formula, symmetry, system, method, theoretical widest gap near the Fermi level [eV], theoretical gap between filled and empty levels [eV]
Pb6SSe2Te3, "P3m1, #156", "Se-site Br (BrSe) (site 2 of 2), substitution level 1/8", PBEsol, 0.276, 0.000
AlGa5As5Sb, "Pm, #6", "neutral missing Ga atom (VGa) (site 4 of 5), 24-atom host supercell", HSE06, 0.325, 0.000